Calculated properties

With r²SCAN, we obtain for a Ga atom (bonded to 5 O; to 6 O without the defect; 3.96 Å from the defect) at an O vacancy (charge 0; the missing O was bonded to 2 Ga and 1 Zn; nearest metals Zn at 1.6 Å, Ga at 1.7 Å, Ga at 1.7 Å, Ga at 3.2 Å and Ga at 3.7 Å) in a-Ga-Zn-O (cation ratio Ga:Zn = 5:1) (remark: such values missed their lab check; a learned potential made the glass) a quadrupole interaction constant C_Q of the ⁷¹Ga nucleus of -20.0 MHz and an asymmetry ηQ of the quadrupole coupling tensor of 0.58.
With r2SCAN on r2SCAN+rVV10 geometries, we obtain for a Cl atom (bonded to W) of intact adsorbed WOCl4 on adsorbate-free Rh(111) (at a coverage of 1.01/nm²) (remark: partly dissociated, with a bond stretched by over 18%; at best metastable, as a reacted form is lower; a charge-transfer final state, so the main line may lie higher) a final-state Bader charge of Cl, including the core-hole charge of 0.04 e and a Bader electron gain ΔN of the adsorbate in response to core ionization (overestimates the transferred charge) of 0.87.
Calculations on the HfSe₂/In₂S₃ heterobilayer with polar α-In₂Se₃-type In₂S₃ ((1×1)/(1×1) heterostructure, polar layer lattice-matched by strain, upon switching its polarization from away from to toward HfSe₂) with optB86b-vdW (remark: not checked against measurements; rough, as the gap is nearly or fully closed) yield an ESP step change (top-side vacuum minus bottom-side vacuum) of 2.858 V.
With PBEsol on r2SCAN geometries, we obtain for interstitial H (1.4 Å outside the electrode's outer plane that the polarization points towards; nearest its centre are H at 0.0 Å, W at 1.8 Å and Hf at 2.0 Å) in a stack of Hf₀.₅Zr₀.₅O₂ (orthorhombic) between two W(001) contacts (remark: atoms' shifts narrowly missed their lab check; one small model of the interface) a defect-induced W 4f BE shift in the initial-state approximation (one atom, 1.8 Å from the defect center) of 0.06 eV, a defect-induced Hf 4f BE shift in the initial-state approximation (one atom, 2.0 Å from the defect center) of 0.08 eV, a defect-induced Hf 4f BE shift in the initial-state approximation (one atom, 2.2 Å from the defect center) of 0.09 eV, a change in O 1s binding energy on introducing the defect (initial-state model, 2-atom average at 2.4 Å from the defect centre) of -0.02 eV, a defect-induced O 1s BE shift in the initial-state approximation (one atom, 2.6 Å from the defect center) of -0.02 eV and a defect-induced W 4f BE shift in the initial-state approximation (one atom, 2.7 Å from the defect center) of 0.01 eV.
With RPBE-D3(0) on r2SCAN+rVV10 geometries, we obtain for one C atom on free-standing graphene with a trivacancy (remark: barely checked against measurements) an adsorption energy E_ads at the most favourable site (referenced to the free atom, positive means bound) of 10.62 eV and a relative stability vs an adatom on the pristine sheet at the deepest site (negative = more stable) of -9.48 eV.
Calculations on randomly placed Ta atoms on W sites in W in Im-3m (12.0 per 100 lattice sites) with PBEsol yield a closest Ta···Ta contact of 2.75 angstrom, a shortest Ta–W distance of 2.71 angstrom and a closest W···W contact of 2.69 angstrom.
Calculations on the band of the bend of OH bonded to two Hf and Mo (the lower in wavenumber of 2 such; 2 modes per cell) at the reacting site after the step N-H* + MoO2Cl2 → N-MoO2Cl* + HCl on amine-functionalized monoclinic HfO₂(001) (3.8 bridging NH₂ per nm², 3.8 bridging OH per nm²) (in-plane cell area of 1.1 nm²) with r2SCAN+rVV10 (remark: such values missed their lab check in r2SCAN+rVV10; the product may have lower forms; less sure, as it couples to atoms that were held) yield a lowest harmonic frequency in the band of 581 cm^-1, a maximum harmonic wavenumber among the band's modes of 603 cm^-1, a band position in the harmonic approximation with the electric vector perpendicular to the surface of 602 cm^-1 and a harmonic vibrational frequency (E ∥ surface) of 594 cm^-1.
Calculations on Sb on Hf's site in HfSiO4 in I41/amd (net spin 1 μB at charge -2 and 0 μB at charge -3) with HSE06 (remark: one charge is never the lowest (negative U)) yield a mass-weighted atomic displacement between the relaxed -2 and -3 charge states of 10.32 amu^½ Å and a peak atomic displacement for the -2/-3 charge-state pair of 1.38 angstrom.
Calculations on the reaction Al(C2H5)2(Cp)* → Al(C2H5)2* + (Cp)* on Al/Ru-terminated RuAl(110) with harmonic transition-state theory on RPBE//rev-vdW-DF2 (remark: an adsorbate's ring lies on the surface, and has nearly left its metal) yield a log₁₀ of the forward rate constant kf (s⁻¹) at 200 °C of 12.8, a log₁₀ of the forward rate constant kf (s⁻¹) at 300 °C of 13.1 and a log₁₀ of the forward rate constant kf (s⁻¹) at 400 °C of 13.1.
Calculations on TiN in #225 (under uniaxial strain perpendicular to (111), in-plane lattice parameters fixed) with r²SCAN (remark: past the first instability in r2SCAN) yield a d(Ti–N) of the most stretched bond at tensile strain ε = 12% of 2.204 angstrom.
With r²SCAN, we obtain for a V_{O}-C_{O} pair in quartz (SiO₂) in #154 (N↑ − N↓ equivalent to 0 μB at q = +2 and 1 μB at q = +1) (remark: an unsure charge correction; such barriers missed their lab check, and real ones can be far lower) a hole capture barrier Eb (classical, CCD, initial charge state q = +1) of 0.14 eV and a Marcus-theory energy barrier to hole capture, initial charge +1 of 0.15 eV.
Calculations on an Al_{Zn}-Ag_{Zn} pair in wurtzite ZnO (charge +1, spin 1/2, about C1 symmetry, nucleus: Zn with 4 O at 1.96 to 1.98 Å, 3.15 Å from the atom with the most spin) with PBEsol on HSE06 geometries yield a Voronoi atomic spin population ρ of 0.016 electrons.